PBEsol predicts that BaSrTiTe<sub>2</sub>Se<sub>2</sub> [P2<sub>1</sub>] (remark: doubtful: the cell and its end members may not have kept one structure) has an excess enthalpy over a mechanical mixture of P21/m BaSrTiSe<sub>4</sub> and P21/m BaSrTiTe<sub>4</sub> of 7.944 meV/atom.